Q: What does r²SCAN give for Ag_i migration in orthorhombic TiSi (Pnma, no. 62) (a > c > b)?
A: The Bader charge on Ag in the most stable configuration is -1.10 e, the local magnetic moment on Ag in the most stable configuration is 0 μ_B, the relaxation volume Ω_rel of the lowest-energy state is 24.8 Å3, the nearest silver-silicon separation in the lowest-energy state is 2.30 Å and the nearest silver-titanium separation in the lowest-energy state is 2.66 Å.